Task: estimate the r2SCAN meta-GGA result for a neutral missing N atom (next to 3 Hf and 3 Zr) in ordered Hf0.6Zr0.4N (C2/m, monoclinic) (30-atom cell).
Answer: average outward movement of the atoms coordinating the defect site 0.040 Å and largest displacement of a host atom 0.051 Å

Task: estimate the GGA-PBEsol result for a neutral missing Si atom (site 3 of 3) in Ge2Si5C (Pmm2, orthorhombic) (32-atom cell).
Answer: average outward movement of the atoms coordinating the defect site -0.241 Å and largest displacement of a host atom 0.498 Å

Task: estimate the DFT-LDA result for a neutral missing Be atom (site 2 of 3) in Be3Cu (C2/m, monoclinic) (24-atom cell).
Answer: average outward movement of the atoms coordinating the defect site -0.037 Å and largest displacement of a host atom 0.171 Å

Task: estimate the r2SCAN+D3(BJ) result for a neutral missing W atom (site 1 of 3) in W3MoSSe7 (P3m1, trigonal) (36-atom cell).
Answer: average outward movement of the atoms coordinating the defect site -0.004 Å and largest displacement of a host atom 0.044 Å

Q: What does GGA-PBEsol give for a neutral missing As atom in CoCdAs (P4/nmm, tetragonal) (24-atom cell)?
A: The average outward movement of the atoms coordinating the defect site is 0.236 Å and the largest displacement of a host atom is 0.546 Å.

Task: estimate the r2SCAN meta-GGA result for a neutral missing W atom in W2MoSi6 (C222, orthorhombic) (36-atom cell).
Answer: average outward movement of the atoms coordinating the defect site -0.077 Å and largest displacement of a host atom 0.125 Å

Q: What does GGA-PBE give for a neutral missing N atom in ordered Sc0.5In0.5N (R-3m, rhombohedral) (under +2% of biaxial strain in the (0001) plane ({111} on the underlying cubic axes), 28-atom cell)?
A: The average outward movement of the atoms coordinating the defect site is 0.031 Å and the largest displacement of a host atom is 0.151 Å.

Task: estimate the GGA-PBE result for a neutral missing S atom (next to 5 Pb and 1 Sn) in Pb3SnS4 (P4/mmm, tetragonal) (32-atom cell).
Answer: average outward movement of the atoms coordinating the defect site -0.080 Å and largest displacement of a host atom 0.354 Å

Q: What does GGA-PBEsol give for a neutral missing Si atom in chalcopyrite zinc silicon diarsenide (under -1% of biaxial strain in the (001) plane (on the ordered crystal's own axes), 32-atom cell)?
A: The average outward movement of the atoms coordinating the defect site is -0.304 Å and the largest displacement of a host atom is 0.307 Å.

Q: What does GGA-PBE give for a neutral missing Ti atom (site 2 of 2) in ordered Zr0.25Ti0.75O2 (C222, orthorhombic) (36-atom cell)?
A: The average outward movement of the atoms coordinating the defect site is 0.241 Å and the largest displacement of a host atom is 0.607 Å.

Q: What does GGA-PBE give for a neutral missing N atom (next to 6 Ta) in ordered Ta0.5Nb0.5N (P-6m2, hexagonal) (32-atom cell)?
A: The average outward movement of the atoms coordinating the defect site is 0.010 Å and the largest displacement of a host atom is 0.019 Å.

Q: What does GGA-PBE give for a neutral missing Hf atom (site 1 of 2) in Hf2GeSiO8 (I-4, tetragonal) (24-atom cell)?
A: The average outward movement of the atoms coordinating the defect site is 0.141 Å and the largest displacement of a host atom is 0.287 Å.

Task: estimate the GGA-PBEsol result for a neutral O vacancy in alpha-quartz SiO2 (P3121) (27-atom cell).
Answer: average outward movement of the atoms coordinating the defect site -0.323 Å and largest displacement of a host atom 0.681 Å

Q: What does PBE+D3(BJ) give for a neutral Sn-on-Pt antisite defect in SnPtTe4 (P2/m, monoclinic) (24-atom cell)?
A: The average outward movement of the atoms coordinating the defect site is 0.222 Å and the largest displacement of a host atom is 0.234 Å.

Task: estimate the GGA-PBEsol result for a neutral missing Si atom in beta-zirconium monosilicide (Cmcm, orthorhombic) (24-atom cell).
Answer: average outward movement of the atoms coordinating the defect site -0.018 Å and largest displacement of a host atom 0.109 Å

Q: What does r2SCAN+D3(BJ) give for a neutral missing S atom in ordered GaSe0.75S0.25 (P3m1, trigonal) (32-atom cell)?
A: The average outward movement of the atoms coordinating the defect site is -0.107 Å and the largest displacement of a host atom is 0.107 Å.